Computed values

BeZnS$_2$ (space group P3m1) (-3% axial strain along [1$\bar{1}$00] at fixed cross-section) was studied in PBEsol0, where its calculated band gap equals 4.52 eV.

GaAl$_5$Sb$_5$As (space group Cm) was studied in OFR2, where its formation energy equals -0.24 eV per atom.

Within optB88-vdW, Pt$_4$AgTiCu$_4$ (space group Pmmm) (under 20 GPa pressure) is found to have a volume of 13.2 Å³ per atom.

Within SCAN+rVV10, Zr$_3$C$_2$ (space group R$\bar{3}$c) is found to have a density of states within about 0.2 eV of the Fermi level of 0.534 states/eV per atom.

LaIr$_3$Cu$_2$ (space group P6/mmm) was studied in HSE (remark: doubtful: it includes the strain energy of another functional's geometry), where its formation energy equals -0.32 eV per atom.

InAl3P3As (space group P3m1) was studied in LDA, where its calculated smallest direct gap equals 1.539 eV.

Within LDA, ordered In$_{0.75}$Ga$_{0.25}$Bi (space group P$\bar{4}$m2) is found to have a volume of 35.1 Å³ per atom.

CaYIr4 (space group F-43m) was studied in PET-OMat-S (machine-learned potential), where its lowest optical phonon at the zone centre (negative if imaginary) equals 57.48 cm⁻¹.